Simulation summary

compound, method, remark, result
amorphous Si50B45Al5 oxide, r²SCAN+rVV10, a learned potential made the glass; the cells have voids, harmonic specific heat at 500 K 1.06 J g⁻¹ K⁻¹; harmonic specific heat at 600 K 1.14 J g⁻¹ K⁻¹
"a-Ge–Te–S (16 at.% Ge, 34 at.% Te and 50 at.% S)", r²SCAN+rVV10, a learned potential made the glass, harmonic specific heat at 100 K 0.218 J g⁻¹ K⁻¹; harmonic specific heat at 150 K 0.266 J g⁻¹ K⁻¹; harmonic specific heat at 200 K 0.294 J g⁻¹ K⁻¹; harmonic specific heat at 250 K 0.311 J g⁻¹ K⁻¹; harmonic specific heat at 300 K 0.322 J g⁻¹ K⁻¹; harmonic specific heat at 400 K 0.334 J g⁻¹ K⁻¹
amorphous Si69H23N8 at 2.060 g/cm³, r²SCAN+rVV10, a learned potential made the glass, Young's modulus 82.176 GPa; mean coordination number 3.855; mean bond distance 2.271 Å; E_form 0.090 eV atom⁻¹; pressure P -0.704 GPa
"a-Ni–Si–N (51 at.% Ni, 21 at.% Si and 28 at.% N)", DFT-r2SCAN, a learned potential made the glass; the alloy has partly unmixed; not converged, S(300 K) 2.0 μV/K